When clean monoclinic HfO2(001) substrate after WCl5 adsorption (intact molecule, surface coverage 0.95 nm^-2) is calculated with r²SCAN+rVV10 (remark: the surface is metastable, as it has a lower form; at best metastable, as a reacted form is lower in r2SCAN+rVV10), the shortest adsorbate–surface Cl–Hf distance is 2.77 Å, the shortest adsorbate–surface W–O distance is 1.81 Å and the largest Δd(W-Cl) on adsorption is 0.289 Å.